DFT results

formula & system & theory & remark & energy change of the surface reaction, each species adsorbed on its own [eV] \\
\hline
the reaction Me-amd* → CH3NC(CH3)NCH2* + H* on Ru(10-15) & Me-amd: N,N'-dimethylacetamidinate & r²SCAN+rVV10//rev-vdW-DF2 & not checked against measurements & -0.19 \\
MoO2(C2H5)Br* → MoO2Br* + C2H5* on Mo(110) & - & optB88-vdW//rev-vdW-DF2 & this method puts whole depositions too far uphill & -0.22 \\